MgLa2VO6 (No. 148)
functional: PET-OMat-S (machine-learned potential)
atomic volume: 12 Å^3/atom

CrMo2CN2 (No. 187)
functional: r2SCAN
atomic volume: 10 Å^3/atom

Nb4InB2P (No. 187)
functional: PET-OMAD-S (machine-learned potential)
atomic volume: 15 Å^3/atom

InAl4N2P3 (Cm)
functional: MACE-MPA-0 (machine-learned potential)
atomic volume: 17 Å^3/atom

Ba2Ni2As2N (No. 2)
functional: PBEsol
atomic volume: 20 Å^3/atom

Sn3GeRuP4 (No. 1)
functional: PBEsol
atomic volume: 21 Å^3/atom

Fe13InGa2 (No. 38)
functional: PET-OMat-S (machine-learned potential)
atomic volume: 12 Å^3/atom

La2Pd6Al (No. 164)
functional: r2SCAN
atomic volume: 19 Å^3/atom

FeCu3Sb4Te4 (No. 6)
functional: HSE06
remark: not the ground state
atomic volume: 29 Å^3/atom

ZnGa2Se2S2 (No. 111)
functional: r2SCAN
atomic volume: 22 Å^3/atom

EuFe2P2 (No. 139)
functional: CHGNet 0.3.0 (machine-learned potential)
remark: doubtful: it relaxed to a cell whose proportions differ from the given one's by over 8%
atomic volume: 15 Å^3/atom

NbIrPb (No. 216)
functional: HISS
atomic volume: 20 Å^3/atom

MgSnFeF6 (C2)
functional: HSE06
atomic volume: 14 Å^3/atom

Rh3Zn2Sb (No. 164)
functional: r2SCAN
atomic volume: 15 Å^3/atom

Fe13Ir3 (No. 123)
functional: r2SCAN
atomic volume: 12 Å^3/atom

LuCuO2 (No. 166)
functional: MACE-MPA-0 (machine-learned potential)
atomic volume: 15 Å^3/atom